Within r2SCAN+rVV10, a free-standing (001) slab of monoclinic (P21/c) Hf0.5Zr0.5O2 with 2 cation layers (Hf/Zr in alternate layers, double-sided adsorption, 2 H2O per side, cell area 27 Å²) (remark: not checked against measurements; sensitive to the arrangement of H) is found to have a mean bond length of O bound to 2 cations (at the face with the lower vacuum level) of 2.02 Å, a mean Bader charge of O bound to 2 cations (at the face with the lower vacuum level) of -1.29 e, a mean bond length of O bound to 3 cations (at the face with the lower vacuum level) of 2.09 Å, a mean Bader charge of O bound to 3 cations (at the face with the lower vacuum level) of -1.31 e, a mean bond length of O bound to 4 cations (at the face with the lower vacuum level) of 2.18 Å and a mean Bader charge of O bound to 4 cations (at the face with the lower vacuum level) of -1.34 e.